Formula & Case & Theory & Remark & Result \\
\hline
(V_O + H) near the interface of GaN(0001) with overlying Al2O3 & amorphous Al2O3 on GaN(0001) (Ga face), interface no. 1, 1.1 Å from the interface into the Al2O3 & DFT-HSE06 & one site in one model; one charge is only metastable; includes a wider rearrangement of the stack; its depth differs with its charge; this method missed its lab check & Fermi level position above the GaN VBM where the stable charge state changes between +1 and -1 3.36 eV \\
N at the O site near the SiO2-on-GaN polar-face interfaces & 1.3 Å inside the a-SiO2 layer, measured from interface 1 with the Ga-face (0001) of GaN, site bonded to 1 Ga atoms and 1 Si atoms & TASK & one site in one model; a metastable level in HSE06; includes a wider rearrangement of the stack; not converged with the cell's size; the same calculation in HSE06 missed its lab check & Fermi level position above the GaN VBM where the stable charge state changes between +3 and +2 1.09 eV \\